DFT results

Within r2SCAN, a niobium dopant on a tungsten site (Nb_W) in WSiC2 [No. 186] (site fraction 1/8) is found to have a density of states within about 0.4 eV of the Fermi level of 0.351 states/eV per atom.